DFT results

[PBEsol] Hf2Zr5TiC4N4 (space group C2/m): volume = 12 A^3/atom
[HSE06] Mg3RhCu2 (space group #123), (110) face, 8.9 Å slab: vacuum work function = 4.0 eV
[PBEsol+D3(BJ)] In2Ga2Se3Te (space group Pm): computed lowest direct band-gap energy E_dir = 0.220 eV
[PBEsol] RhSn (space group #194), (11-20) face, 7.8 Å slab: DOS near EF (about ±0.2 eV) = 0.388 states/eV per atom
[PBEsol] La4GeAs2 (space group #122), silicon at the germanium position, 1 of 4 replaced: DOS near EF (about ±0.4 eV) = 0.782 states/eV per atom
[HSE12] CoPt2Pd (space group #166), (11-20) face, 4.1 Å slab: net magnetization = 1.0 Bohr magnetons per atom
[evGW0@PBEsol] Bi2S3O12 (space group C2/c), Sb substituting for Bi, 1 in 4: computed widest band gap in the vicinity of the Fermi level = 6.663 eV, computed energy separation between the highest filled and lowest empty states = 6.663 eV
[PBEsol] β-WB (space group Cmcm), Zr substituting for W, 1 in 14: substitution energy E_sub = -1.1 eV
[HSE06] MgPtAs (space group #216), (110) face, 6.4 Å slab (remark: doubtful): DOS near EF (about ±0.2 eV) = 0.405 states/eV per atom
[HISS] SrHOBr (space group #12), (010) face, 10.6 Å slab (remark: doubtful: it includes the strain energy of another functional's geometry): γ_surf = 0.4 J m-2
[r²SCAN] SrMg5In2 (space group Immm), (010) surface, 13.0 Å film: vacuum work function = 3.5 eV
[HSE06] Cd3ZnS2Te2 (space group #156): CBM effective mass = 0.15 m_e